{"formula": "one W adatom on the Ir(111) surface biaxially compressed by 3%", "xc": "PBEsol", "remark": "not checked against measurements", "hopping diffusion barrier in the easiest direction [eV]": 0.582}
{"formula": "the aqueous cleavage of the B-N bond of B(OH)2-NHBH2 (a cluster model of boron nitride) by HF with H3O⁺", "case": "3 further explicit waters, etchant at 1 mol/L, its parts already together, associative path", "xc": "ωB97M-V/SMD//B3LYP-D4", "remark": "this method missed its lab check", "gas-phase electronic part of the Gibbs energy barrier at 25 °C [kJ/mol]": -16.5, "continuum solvation part of the Gibbs energy barrier at 25 °C [kJ/mol]": 16.7, "zero-point part of the Gibbs energy barrier at 25 °C [kJ/mol]": 7.5, "thermal enthalpy part of the Gibbs energy barrier at 25 °C [kJ/mol]": -0.2, "entropic (-TΔS) part of the Gibbs energy barrier at 25 °C [kJ/mol]": 52.1}
{"formula": "quartz-type germanium oxide", "case": "vacancy on the Ge sublattice, net charge 0 e", "xc": "r2SCAN", "Bader charge of O (one atom 4.0 Å from the defect's centre) [e]": -1.24, "Bader charge of O (one atom 4.1 Å from the defect's centre) [e]": -1.26, "Bader charge of O (one atom 5.7 Å from the defect's centre) [e]": -1.26}
{"formula": "Cu on Ga's site with added H near the interface of amorphous Al2O3 on amorphous InGaZnO4", "case": "1.9 Å into the amorphous InGaZnO4 from interface 1", "xc": "HISS", "remark": "one site in one model; includes a wider rearrangement of the stack; its depth differs with its charge; not checked against measurements", "passivation reaction energy (negative if exothermic) exchanging atoms with H2 molecules (Fermi level at mid-gap of amorphous InGaZnO4) [eV]": -2.42}